Computed values

Formula, Space group, Theory, Formation energy [eV/atom]
La2ZrS5, Pnma, SCAN, -2.31
LaOBr (lanthanum oxide bromide), P4/nmm, r2SCAN+rVV10, -3.33